Calculated properties

copper(II) hexafluorotitanate [P-1] / hybrid DFT (HSE06) / calculated band-gap energy 4.52 eV
Zn(IO3)2·2H2O [P-1] / r²SCAN+rVV10 / shear modulus G 22.4 GPa / E 55.8 GPa / Poisson ratio (ν) 0.25 / ρ_calc 4.45 g/cm3 / bulk modulus (K) 34.2 GPa / universal elastic anisotropy (AU) 1.2 [measured: Zn(IO3)2(H2O)2 (phase not stated): density 4.223 g/cm³ (298 K)]
SrAu4GaAl8 [P4mm] / DFT (r2SCAN) / bulk modulus 99 GPa
RbCeAuTe3 [Cmcm] / r²SCAN+rVV10 / electric field gradient Vzz at Rb 0.61 ×10²¹ V/m² / asymmetry parameter of the electric field gradient at Rb 0.76 / absolute value of the nuclear quadrupole coupling constant of rubidium 1.98 MHz / maximum rubidium nuclear quadrupole resonance (NQR) frequency 1.08 MHz
MgPd14Cu [Amm2] / DFT (r2SCAN) / avg. Bader vol. (Mg) 5.3 Å3 / avg. Bader vol. (Pd) 15.7 Å3 / avg. Bader vol. (Cu) 12.6 Å3
Nb3Ru4Ge [R-3m] / DFT (r2SCAN) / magnetization 0.092 T / spin polarization at the Fermi level 27 %
Tl3PmAc2Se6 [C2/m] / hybrid DFT (HSE06) (remark: 4f levels left out) / calculated smallest direct gap 2.36 eV / calculated band gap with SOC 2.11 eV / calculated smallest direct gap including spin–orbit coupling (SOC) 2.22 eV
Ca6Ge5N2 [Pmmn] / DFT (r2SCAN) / cell volume per atom 21.6 Å3/atom
O3-type sodium thiochromite [R-3m] / DFT (r2SCAN) / electron effective mass mn* (density of states) 2.4 m_e / effective density of states for electrons at T = 300 K 9.2e+19 cm⁻³ / energy separation to the next conduction band of the same spin 0.71 eV / separation between the spin-up and spin-down conduction band minima 0.30 eV / mh 4.4 m_e / density of states effective mass of holes 9.6 m_e
LaIr [Cmcm] / DFT (r2SCAN) / DOS at EF 0.20 per eV per atom
LaAsS3 [P21/m] / DFT (r2SCAN) / r2SCAN Eg w/o SOC 1.82 eV
SrYPt2As2 [P63/mmc] / DFT (r2SCAN) / elastic tensor component C11 193 GPa / elastic tensor component C12 119 GPa / elastic tensor component C13 49.9 GPa / elastic tensor component C33 112 GPa / elastic tensor component C44 33.5 GPa
lead chloride fluoride [Pnma] / r²SCAN shifted to the HSE06 gap / direct optical absorption onset E_onset at 1 μm⁻¹ 5.17 eV / calculated energy difference ΔE (absorption onset minus band gap) 0.40 eV / direct optical absorption onset E_onset at 10 μm⁻¹ 5.44 eV / α_dir(589 nm) 0.00 per μm / theoretical maximum power conversion efficiency of a 0.5 μm thick solar cell from direct absorption 0.0 %
LaScAu4 [P4/mmm] / DFT (r2SCAN) / CIE L* 73 / a* 0.00 / b* coordinate in CIELAB colour space -3 / CIE 1976 a,b chroma 3
Ce3ScHf2P6 [C2/m] / DFT (r2SCAN) / avg. Bader vol. (Ce) 20.2 Å3 / avg. Bader vol. (Sc) 10.9 Å3 / avg. Bader vol. (Hf) 13.9 Å3 / avg. Bader vol. (P) 26.5 Å3
HfAuZn2 [F-43m] / DFT (r2SCAN) / real part of the dielectric function at 633 nm -3.6 / ε″(633 nm) 17
MgIn4Sn3 [Immm] / DFT (r2SCAN) / real part of the dielectric function at 633 nm -35 / ε″(633 nm) 21
ordered In2Sn0.5Ge0.5S4 [R3m] / r²SCAN+rVV10 / DOS at EF with SOC 0.17 per eV per atom
C13H9ClOS [P21] / r²SCAN+rVV10 shifted to the HSE06 gap / static index of refraction (electronic only) 1.95 / optical dielectric constant 3.82 / refractive index n (λ = 589 nm) 2.09 / optical birefringence (λ → ∞) 0.002 / optical birefringence at 589 nm 0.091 / Abbe number 7.0
CsNa2AgCl4 [Cmcm] / hybrid DFT (HSE06) / calculated smallest direct gap 4.74 eV / calculated band gap with SOC 4.69 eV
LaCr2C2 [I4/mmm] / DFT (r2SCAN) / ωp 3.36 eV / root mean square (RMS) electron velocity on the Fermi surface 3.73 ×10⁵ m/s / product of resistivity and mean free path 17.9 ×10⁻¹⁶ Ω m² / min. plasma freq. 1.97 eV / max. plasma freq. 3.87 eV / resistivity–mean free path product along the best axis 14.1 ×10⁻¹⁶ Ω m²
CuZrS3 [P21/m] / DFT (r2SCAN) / cell volume per atom 17.6 Å3/atom
Ag2AuBi [P4/mmm] / DFT (r2SCAN) / DOS at EF 0.30 per eV per atom
Zr3Ru2Au [P4/mmm] / DFT (r2SCAN) / DOS at EF 0.60 per eV per atom